Computed values

CsRbSrSe2O8 in R3m by HISS -> calculated minimum direct energy gap 7.180 eV